{"formula": "rhombohedral hafnium titanium nitride HfTi6N7", "sg": "R-3, No. 148", "xc": "r2SCAN meta-GGA", "ρ [g/cm^3]": 6.80, "E_hull (compound itself excluded from the hull) [meV per atom]": 15, "cohesive energy per atom [eV/atom]": 6.78, "DOS at EF [per eV per atom]": 0.32}
{"formula": "skutterudite Co2Ge3Se3", "xc": "r2SCAN meta-GGA", "ρ [g/cm^3]": 6.67, "E_hull (compound itself excluded from the hull) [meV per atom]": -80, "cohesive energy per atom [eV/atom]": 3.90, "experiment": "CoGe1.5Se1.5 (alloy, rhombohedral, R-3): density 6.643 g/cm³ (X-ray density)"}
{"formula": "Cd2Ta2O7", "sg": "C2/m", "xc": "r2SCAN meta-GGA", "ρ [g/cm^3]": 6.82, "E_hull (compound itself excluded from the hull) [meV per atom]": 74, "cohesive energy per atom [eV/atom]": 5.88}
{"formula": "hexagonal BaZnBO3F", "sg": "P-6, No. 174", "xc": "r2SCAN meta-GGA", "ρ [g/cm^3]": 4.89, "E_hull (compound itself excluded from the hull) [meV per atom]": 8, "cohesive energy per atom [eV/atom]": 5.54}
{"formula": "monoclinic RhSbAs", "sg": "P2_1/c, No. 14", "xc": "r2SCAN meta-GGA", "ρ [g/cm^3]": 8.40, "E_hull (compound itself excluded from the hull) [meV per atom]": -25, "cohesive energy per atom [eV/atom]": 4.16, "experiment": "density 8.55 g/cm³ (arsenopyrite, 298 K)"}
{"formula": "monoclinic gadolinium tungsten oxide Gd2W4O15", "sg": "P2_1/c, No. 14", "xc": "r2SCAN+U", "ρ [g/cm^3]": 6.24, "E_hull (compound itself excluded from the hull) [meV per atom]": 28}
{"formula": "tetragonal BiOCl", "sg": "P4/nmm", "case": "no spin", "xc": "r2SCAN+rVV10", "ρ [g/cm^3]": 7.76, "cohesive energy per atom [eV/atom]": 3.74, "experiment": "BiOCl (P4/nmm): density 7.72 g/cm³ (288 K)"}
{"formula": "hexagonal intermetallic Sr2Ca3Pb3", "sg": "P6_3/mcm, No. 193", "xc": "r2SCAN meta-GGA", "ρ [g/cm^3]": 5.26, "cohesive energy per atom [eV/atom]": 2.93, "DOS at EF [per eV per atom]": 0.963}
{"formula": "Pd2Sb3Se", "sg": "P-3m1", "xc": "r2SCAN+rVV10", "ρ [g/cm^3]": 8.12, "E_hull (compound itself excluded from the hull) [meV per atom]": 135, "cohesive energy per atom [eV/atom]": 3.60, "DOS at EF [per eV per atom]": 0.36}
{"formula": "SrBi2Ta2O9", "sg": "I4/mmm", "xc": "r2SCAN meta-GGA", "ρ [g/cm^3]": 8.92, "E_hull (compound itself excluded from the hull) [meV per atom]": 21, "cohesive energy per atom [eV/atom]": 5.97, "experiment": "SrBi2Ta2O9 (orthorhombic layered perovskite, Cmc21): density 8.785 g/cm³ (theoretical density from lattice constants)"}
{"formula": "triclinic copper metavanadate", "xc": "r2SCAN+U+rVV10", "ρ [g/cm^3]": 4.51, "E_hull (compound itself excluded from the hull) [meV per atom]": -18}
{"formula": "CaHf4N6", "sg": "Cmcm", "xc": "r2SCAN meta-GGA", "ρ [g/cm^3]": 10.00, "E_hull (compound itself excluded from the hull) [meV per atom]": -13, "cohesive energy per atom [eV/atom]": 6.98}
{"formula": "chalcopyrite copper aluminum diselenide", "xc": "r2SCAN meta-GGA", "ρ [g/cm^3]": 4.77, "E_hull (compound itself excluded from the hull) [meV per atom]": -37, "cohesive energy per atom [eV/atom]": 3.89, "experiment": "density 4.7 g/cm³ (chalcopyrite)"}
{"formula": "Ga7RhTi8F48", "sg": "P-1", "xc": "r2SCAN+U", "ρ [g/cm^3]": 3.92, "E_hull (compound itself excluded from the hull) [meV per atom]": 35}
{"formula": "orthorhombic nickel bismuth sulfide Ni2BiS", "sg": "Pmma, No. 51", "xc": "r2SCAN+rVV10", "ρ [g/cm^3]": 8.48, "E_hull (compound itself excluded from the hull) [meV per atom]": 48, "cohesive energy per atom [eV/atom]": 4.11, "DOS at EF [per eV per atom]": 0.54}
{"formula": "CaTi3N4", "sg": "Pm-3m", "xc": "r2SCAN+rVV10", "ρ [g/cm^3]": 4.81, "E_hull (compound itself excluded from the hull) [meV per atom]": 225, "cohesive energy per atom [eV/atom]": 6.15, "DOS at EF [per eV per atom]": 0.29}